Calculated properties

r2SCAN on r2SCAN+rVV10 geometries run on Ir(111) with one fcc-bound O atom per four top-layer Ir atoms (2×2 periodicity), surface Ir atom (bonded to H and 9 Ir, and to P of the adsorbate; 1.1 Å below the adsorbate-free surface's top heavy atom) beside reacted PH3 (split into HP (on Ir and O), OH (with O from the slab, with no bond to the surface) and H (on Ir)), coverage 0.98 per nm² (remark: other products may be lower) finished: ground-state partial charge on Ir from Bader analysis = -0.10 e, Bader charge of Ir with the core hole (hole charge included) = -0.25 e